First-principles data

[HSEsol] potassium tetrachloropalladate (space group P4/mmm, no. 123): net magnetization = 0.00 μ_B/atom
[r2SCAN] Cd5PtBa3 (space group C2, no. 5): ρ = 6.99 g/cm3, energy above the lowest-energy combination of other phases = 36 meV atom⁻¹, cohesion energy = 2.35 eV per atom, density of states at the Fermi energy = 0.70 per eV per atom
[r2SCAN] Zr2EuSrO6 (space group Cmmm, no. 65): average volume per atom = 13.9 Å3/atom
[r2SCAN+U+rVV10] Mn4F11 (space group P1, no. 1) (remark: the magnetic order is undecided): largest atom-resolved magnetic moment = 4.10 μ_B, magnetization = 0.00 T, energy gain of the FM state over the most stable alternative spin configuration = -2 meV per magnetic atom
[r2SCAN+rVV10] HgCl (space group Cmcm): ρ = 7.43 g/cm3, energy above the lowest-energy combination of other phases = -107 meV atom⁻¹, cohesion energy = 1.77 eV per atom; vs expt.: Hg2Cl2 (I4/mmm): density 7.15 g/cm³ (298 K), cohesive energy 631.21 kJ/mol, or 1.6355 eV per atom (298 K)
[r2SCAN+rVV10] TlPdBr3 (space group Pbam): average volume per atom = 27.4 Å3/atom
[r2SCAN+U] MnKO2 (space group C2/m, no. 12): formation enthalpy = -1.94 eV per atom
[HSE06] MgPb2F6 (space group C2/c, no. 15): theoretical E_g (direct) = 6.19 eV, ρ = 7.14 g/cm3, energy above the lowest-energy combination of other phases = 17 meV atom⁻¹
[r2SCAN] NiCo3B4 (space group Pm, no. 6): bulk elastic modulus = 313 GPa
[r2SCAN+D3] TaCu2AgTe4 (space group P-42m, no. 111): ρ = 6.98 g/cm3, energy above the lowest-energy combination of other phases = -5 meV atom⁻¹
[HSE06] TlSe-type InKS2: formation enthalpy = -1.04 eV per atom
[r2SCAN+U] Mn2NiF6 (space group C2/m, no. 12): net magnetization = 0.00 μ_B/atom
[HSE06] ZrPbO4 (space group I4_1/a, no. 88): theoretical electronic band gap = 2.97 eV
[r2SCAN] AlPtSi (space group F-43m, no. 216): average volume per atom = 16.2 Å3/atom
[HSE06] GeTe2O6 (space group P2_1/c, no. 14): theoretical E_g (direct) = 5.38 eV
[the Bethe-Salpeter equation (on r2SCAN's bands)] beta-Li3TaO4 (space group C2/c): E_b^BSE (lowest singlet exciton) = 1.418 eV, energy separation from S_1 to the first bright excitonic state = 0.000 meV, energy spacing from the lowest singlet exciton (S_1) to the first nondark one = 0.000 meV, first bright exciton's total oscillator strength = 0.10 per nm³, oscillator strength of the first bright exciton along its strongest polarization direction = 0.3 per nm³, ΔE_ST = 364.0 meV